Formula; Case; Functional; Remark; Result
Si(100) (2×1) surface with two H per dimer, one on each dimer atom; reaction Si-H* + HfBr4 → Si-HfBr3* + HBr (ligand exchange on a hydrogen-ended surface), 1.18 nm² slab cell; transition-state theory on r2SCAN+rVV10; "not checked against measurements; the products lie above the transition state"; "log10 of the rate constant in s⁻¹ from the adsorbed state at 300 °C -1.3; log10 of the rate constant in s⁻¹ from the adsorbed state at 400 °C 0.9"
amorphous SiO₂ with 4.1 OH groups per square nanometer; "reaction O-H* + (O)2SiCl2* → (O)3SiCl* + HCl (later ligand exchange; following O-H* + SiCl4 → O-SiCl3* + HCl and then O-H* + O-SiCl3* → (O)2SiCl2* + HCl; the grafted Si is bonded to two O of the surface), 1.45 nm² slab cell"; transition-state theory on r2SCAN+rVV10; "this method missed its lab check on barriers; a higher saddle may lie on the way; may be largely strain; one patch of a glass that a learned potential made"; "log₁₀ of the first-order rate constant for barrier crossing at 100 °C, in s⁻¹ -13.1; log₁₀ of the first-order rate constant for barrier crossing at 200 °C, in s⁻¹ -7.8; log₁₀ of the first-order rate constant for barrier crossing at 300 °C, in s⁻¹ -4.3; log₁₀ of the first-order rate constant for barrier crossing at 400 °C, in s⁻¹ -1.9"
clean Si₀.₅Ge₀.₅(001)-(2×1) strained to Si (−2.0%); reaction Si2H6(g) → Si2H5* + H* (dissociative adsorption) at the two atoms of one dimer (bare Ge and bare Ge), 2.36 nm² slab cell; transition-state theory on r2SCAN+rVV10; "this method missed its lab check on barriers; one random arrangement of the alloy"; "log10 of the rate constant in s⁻¹ from the adsorbed state at 800 °C 9.5; log10 of the rate constant in s⁻¹ from the adsorbed state at 1000 °C 9.8"